Calculated properties

At the r2SCAN meta-GGA level, m-phase HfO2 (P21/c) containing barium at 3.12% and tantalum at 6.25% of all cations (relaxed lattice parameters and positions (zero stress), one Hf29Ta2BaO64 SQS, no configurational averaging) (remark: not checked against measurements) shows a total energy relative to the ferroelectric orthorhombic phase (Pca21) of -51.6 meV per formula unit.
At the HSE06 on r2SCAN+rVV10 geometries level, sulfur-substituted monoclinic ZrO2, space group P21/c, with S on 3.12% of anion sites (fully relaxed Zr32O62S2 supercell) (remark: not checked against measurements) shows a total energy relative to the ferroelectric orthorhombic phase (Pca21) of -65.5 meV per formula unit.
At the DFT-LDA level, La,P co-doped antipolar orthorhombic Pbca HfO2 with 3.12% La and 3.12% P on the cation sites (relaxed lattice parameters and positions (zero stress), one Hf30LaPO64 SQS, no configurational averaging) (remark: not checked against measurements) shows a total energy relative to the ferroelectric orthorhombic phase (Pca21) of 4.2 meV per formula unit.
At the HSE06 on r2SCAN+rVV10 geometries level, barium-doped o-Hf0.75Zr0.25O2 (Pbcn), dopant content 3.12% of cation sites, compensating oxygen-vacancy content 1.56% of oxygen sites (relaxed lattice parameters and positions (zero stress), one Hf23Zr8BaO63 SQS, no configurational averaging) (remark: not checked against measurements) shows a total energy relative to the ferroelectric orthorhombic phase (Pca21) of 19.5 meV per formula unit.